Q: What does DFT-LDA give for arsenic incorporated on the sulfur sublattice (As<sub>S</sub>) (next to 2 Hf and 1 Sn) in HfSnS<sub>4</sub> [C2/m] (1 in every 24 substituted) (remark: doubtful: the moment doesn't fit the electron count, so bands are partly filled on this k-mesh)?
A: The net spin moment of the cell is 1.255 μB and the largest spin moment on one atom is 0.301 μB.

Q: What does PBEsol+SOC give for a neutral vacancy on the carbon sublattice (V<sub>C</sub>) in KAgCO<sub>3</sub> [Pcca] (24 atoms per supercell)?
A: The net spin moment of the cell is 1.999 μB, the largest spin moment on one atom is 0.930 μB and the largest orbital moment on one atom, in size is 0.006 μB.

Task: estimate the HSE12 result for manganese incorporated on the bismuth sublattice (Mn<sub>Bi</sub>) in La<sub>2</sub>BiSbTe<sub>2</sub> [P-4m2] (1 in every 4 substituted) (remark: doubtful).
Answer: net spin moment of the cell 6 μB

Q: What does r2SCAN meta-GGA give for a neutral interstitial fluorine atom (F<sub>i</sub>) in Na<sub>3</sub>BS<sub>3</sub> [C2/c] (28 atoms per supercell) (remark: doubtful)?
A: The net spin moment of the cell is 0.470 μB and the largest spin moment on one atom is 0.163 μB.

Task: estimate the r2SCAN meta-GGA result for neutral antimony on the indium site (Sb<sub>In</sub>) (site 3 of 6) in In<sub>6</sub>Ga<sub>2</sub>As<sub>7</sub>Sb [Cm] (48 atoms per supercell) (remark: doubtful).
Answer: net spin moment of the cell 0.444 μB and largest spin moment on one atom 0.062 μB

Q: What does r2SCAN meta-GGA give for a neutral vacancy on the tin sublattice (V<sub>Sn</sub>) (4-fold site) in Nb<sub>4</sub>Pt<sub>5</sub>Sn<sub>5</sub> [I-4] (28 atoms per supercell) (remark: doubtful: the moment doesn't fit the electron count, so bands are partly filled on this k-mesh)?
A: The net spin moment of the cell is 0.898 μB and the largest spin moment on one atom is 0.146 μB.

Task: estimate the DFT (PBEsol) result for a germanium-for-phosphorus substitution (next to 8 K and 3 Rb) in ordered Rb0.5K2.5P [P3m1, no. 156] (1-in-6 replacement) (remark: doubtful: the moment doesn't fit the electron count, so bands are partly filled on this k-mesh).
Answer: net spin moment of the cell 1.111 μB and largest spin moment on one atom 0.538 μB

Q: What does r2SCAN meta-GGA give for sodium incorporated on the zinc sublattice (Na<sub>Zn</sub>) in ZnSiO<sub>3</sub> ilmenite (1 in every 8 substituted)?
A: The net spin moment of the cell is 1 μB and the largest spin moment on one atom is 0.063 μB.

Task: estimate the DFT-LDA result for boron incorporated on the carbon sublattice (B<sub>C</sub>) in TiC<sub>2</sub>O<sub>6</sub> [P2<sub>1</sub>/c] (x_B = 25%).
Answer: net spin moment of the cell 1 μB and largest spin moment on one atom 0.257 μB

Q: What does r2SCAN+D3(BJ)-ATM give for copper incorporated on the zinc sublattice (Cu<sub>Zn</sub>) (site 1 of 7) in MgZn<sub>7</sub>O<sub>8</sub> [R3m] (1 in every 21 substituted)?
A: The net spin moment of the cell is 1 μB and the largest spin moment on one atom is 0.658 μB.

Task: estimate the rVV10 result for tellurium incorporated on the chlorine sublattice (Te<sub>Cl</sub>) (site 3 of 6) in FeCl<sub>3</sub> [P1] (1 in every 24 substituted).
Answer: net spin moment of the cell 1 μB and largest spin moment on one atom 3.583 μB

Q: What does DFT (PBEsol) give for germanium incorporated on the phosphorus sublattice (Ge<sub>P</sub>) (site 2 of 4) in a sheet of SiP<sub>2</sub> (1 in every 32 substituted)?
A: The net spin moment of the cell is 0.995 μB and the largest spin moment on one atom is 0.102 μB.

Q: What does DFT (PBEsol) give for rhodium incorporated on the molybdenum sublattice (Rh<sub>Mo</sub>) in wolframite-type NiMoO<sub>4</sub> (1 in every 8 substituted) (remark: not the ground state; doubtful: the moment doesn't fit the electron count, so bands are partly filled on this k-mesh)?
A: The net spin moment of the cell is 14.89 μB and the largest spin moment on one atom is 1.430 μB.

Task: estimate the DFT (PBEsol) result for lanthanum incorporated on the barium sublattice (La<sub>Ba</sub>) in BaV<sub>3</sub>O<sub>8</sub> [P2<sub>1</sub>/m] (1 in every 4 substituted).
Answer: net spin moment of the cell 4.942 μB and largest spin moment on one atom 0.737 μB

Q: What does DFT (PBEsol) give for germanium incorporated on the oxygen sublattice (Ge<sub>O</sub>) in Ca<sub>4</sub>IrO<sub>6</sub> [R-3c] (1 in every 24 substituted)?
A: The net spin moment of the cell is 2 μB and the largest spin moment on one atom is 0.389 μB.

Task: estimate the r2SCAN meta-GGA result for tellurium incorporated on the iodine sublattice (Te<sub>I</sub>) (6-fold site) in AgHgSI [Pmma] (1 in every 8 substituted).
Answer: net spin moment of the cell 0.999 μB and largest spin moment on one atom 0.297 μB